* CsCuMoS4 (cesium copper molybdenum sulfide) (F-43m): DFT-PBE average electron effective mass 1.15 m_0
* GaAl4Sb5 (Cm), -2.4% biaxial strain in the (100) plane: DFT (LDA) average electron effective mass 0.15 m_0
* InGa4AlN6 (indium gallium aluminum nitride) (Cm): revPBE average electron effective mass 0.17 m_0
* Cu2GaInO4 (copper gallium indium oxide) (P-3m1): DFT-PBEsol average electron effective mass 0.48 m_0
* ScIn2AlO6 (scandium indium aluminum oxide) (R3), +1% uniaxial strain along [0001]: RPBE average electron effective mass 0.34 m_0
* Li8SnO6 (lithium tin oxide) (R-3): DFT-PBE average electron effective mass 0.61 m_0
* zinc-blende CdTe (F-43m), +2.4% uniaxial strain along [110], other dimensions held: DFT-PBE average electron effective mass 0.05 m_0; vs observed: unstrained CdTe (F-43m): electron mass = 0.098 m_e
* C3Si2Zr (P3m1), on the lattice of TiSi2C3: DFT (LDA) average electron effective mass 0.52 m_0
* SrBaZr2O6 (strontium barium zirconium oxide) (Amm2): DFT-r2SCAN average electron effective mass 0.52 m_0
* GeMg2O6Si (R3): PBE+D3(BJ) average electron effective mass 0.39 m_0
* Ge3SiO8 (R-3), -1.2% biaxial strain in the (0001) plane: r2SCAN+D3(BJ) average electron effective mass 0.25 m_0
* BInPSb (R3m): DFT-PBEsol average electron effective mass 0.32 m_0
* ZnSiO3 (Imm2), +2.4% uniaxial strain along [100]: DFT-PBEsol average electron effective mass 0.32 m_0
* NbVO5 (Cm): DFT-PBE average electron effective mass 1.20 m_0
* cubic BaO3Zr, -2.4% uniaxial strain along [111]: DFT (LDA) average electron effective mass 0.46 m_0
* KLaZr2O6 (I-42m): DFT-r2SCAN average electron effective mass 3.86 m_0
* chalcopyrite InLiS2: PBE+D3(BJ) average electron effective mass 0.30 m_0
* Cs2ZrBrI5 (I4mm): DFT (LDA) (remark: doubtful) average electron effective mass 0.82 m_0
* HfWO5 (Pmn21), +2% biaxial strain in the (100) plane, other dimensions held: DFT-r2SCAN average electron effective mass 0.87 m_0
* Sc5Al2N7 (scandium aluminum nitride) (R-3m): DFT-PBE (remark: doubtful: the gap is so narrow that the bands may be inverted) average electron effective mass 0.30 m_0
* Li2RhGaO4 (lithium rhodium gallium oxide) (P-3m1): SCAN average electron effective mass 0.41 m_0
* NaLiSe (sodium lithium selenide) (F-43m), -2.25% biaxial strain in the (001) plane, other dimensions held: DFT-PBE average electron effective mass 0.26 m_0
* YSc2AlN4 (yttrium scandium aluminum nitride) (P4mm): DFT-PBE average electron effective mass 0.23 m_0
* β-Mg3As2 (P-3m1): revTPSS average electron effective mass 0.31 m_0